DFT results

optB88-vdW gives Na4Br3Cl (Pm-3m) ((001) biaxial strain, ε_∥ = +2%, ε_⊥ = 0) a calculated lowest direct bandgap of 4.380 eV.